{"compound": "rhombohedral KLaO2", "space_group": "No. 166", "system": "partner: Al(111)", "method": "r2SCAN with HSE06's edges", "Schottky barrier for electrons against Al(111) by r2SCAN with HSE06's edges [eV]": 4.31, "Schottky barrier for holes against Al(111) by r2SCAN with HSE06's edges [eV]": 0.93}